Calculated properties

## monoclinic HfO2 (P21/c), C on O's site next to W on Hf's site, charge -2, spin 1, on the O site with 4 Hf at a mean 2.20 Å, about C1 symmetry, nucleus: Hf with 6 O at 2.06 to 2.28 Å and 1 C at 2.17 Å, 3.24 Å from the atom with the most spin
HSE06 hybrid DFT results
remark: hardly checked against measurements for such a metal; the isotropic part lacks core polarization
smallest-magnitude principal value of the ¹⁷⁷Hf hyperfine tensor: 16.3 MHz
¹⁷⁷Hf principal hyperfine coupling constant (middle by magnitude): 16.7 MHz
¹⁷⁷Hf HFC principal value Aii (greatest in magnitude): 18.7 MHz

## hydroxyl-covered m-ZrO2(-111) with terminal OH at 2.3/nm², bridging OH at 2.3/nm² and H2O at 2.3/nm², surface O atom (bonded to H and Zr, and to Ga of the adsorbate; level with the adsorbate-free surface's top heavy atom; one of 2 alike) beside the adsorbed product of the step O-H* + GaMe3 → O-GaMe2* + CH4, surface coverage 0.75 nm⁻²
r2SCAN on r2SCAN+rVV10 geometries results
remark: the product may have lower forms
initial-state Bader charge of O (no core hole): -1.32 e
QTAIM charge of O in the presence of the core hole, including the hole's charge: -1.00 e
initial-state ΔBE(O 1s) range across like atoms (max − min): 0.30 eV

## amorphous In-Ga-Zn-O (In:Ga:Zn = 2:1:1), O atom (bonded to 3 In and 1 Ga; 3.14 Å from the defect) at interstitial H (charge -1; as H on metal; nearest metals In at 1.8 Å, In at 2.7 Å, Zn at 2.8 Å, Zn at 2.9 Å and Zn at 3.5 Å)
LAK on r2SCAN geometries results
remark: such values missed their lab check; a learned potential made the glass; usually not the lowest form at this charge
¹⁷O C_Q: -1.40 MHz

## cleavage of the Ge–O bond by aqueous F⁻ in the GeH2(SiH3)-OH cluster model of SiGe, 1 M etchant, 3 more waters treated explicitly, associative channel
ωB97M-V/SMD//B3LYP-D4 results
remark: this method missed its lab check; no saddle was found, so a constrained structure stands in for it
ΔG of TS1 for Ge-F bond formation at 25 °C with respect to the separate reactants: 65.7 kJ mol⁻¹
G_rel of transition state 2 (H transfer and Ge–O bond rupture, 25 °C, zero at the isolated reactants): 86.5 kJ mol⁻¹

## bilayer of SnSSe (S-Sn-Se from the bottom) on SnSSe (Se-Sn-S from the bottom) in AcB AcB stacking, stacking notation starts at the bottom, capitals mark anions
HSE06 on r2SCAN+rVV10 geometries results
remark: not checked against measurements
calculated band gap: 1.66 eV

## gas-phase ligand exchange MgCp2 + Al(CH3)3 → Mg(CH3)Cp + Al(CH3)2Cp
collision-limit rate theory on r2SCAN-D4//ωB97X-D3(BJ) results
remark: not checked against measurements; no saddle was found, and the real rate may be far lower; one step's saddle wasn't found in DFT
log10 rate constant (upper bound, cm3 molecule-1 s-1, 100 °C, high-P limit): -20.1
log10 rate constant (upper bound, cm3 molecule-1 s-1, 200 °C, high-P limit): -17.6
log10 rate constant (upper bound, cm3 molecule-1 s-1, 300 °C, high-P limit): -16.0
log10 rate constant (upper bound, cm3 molecule-1 s-1, 400 °C, high-P limit): -14.9

## 4H-SiC (P63mc), Ge on Si's site next to a vacancy of C, on the hexagonal site of Si and the quasi-cubic site of C, net spin 1 μB at charge -1 and 0 μB at charge -2
r2SCAN meta-GGA results
ΔQ (-1/-2): 2.63 amu^½ Å
peak atomic displacement for the -1/-2 charge-state pair: 0.35 angstrom

## short-circuited Mo(110)/Hf0.5Zr0.5O2(001)/Mo(110) capacitor with a polar Pca2_1 film, 8 cation planes thick, ordered alloy, bcc Mo strained to fit the film, abrupt single-domain model, polarization counted from cubic fluorite, with W in place of the metal of the electrode's first plane at its top interface, polarized away from the top interface, at the interface that the polarization points toward
r2SCAN+rVV10 results
remark: not checked against measurements
O(film)–Mo(electrode) contacts per unit interface area: 11.4 per nm²
min. contact length (film O to electrode Mo): 2.12 angstrom
mean interfacial bond length between film O and electrode Mo: 2.18 angstrom
Hf(film)–Mo(electrode) contacts per unit interface area: 13.9 per nm²
min. contact length (film Hf to electrode Mo): 2.80 angstrom
mean interfacial bond length between film Hf and electrode Mo: 3.26 angstrom